Calculated properties

[PET-MAD-S 1.6 (machine-learned potential)] Al2 As1 Ga2 N2 Sb1 in Pmm2 (remark: doubtful: the cell and its end members may not have kept one structure): energy of mixing from Al4N2AsSb and Ga4N2AsSb in the Pmm2 structure = -44.87 meV/atom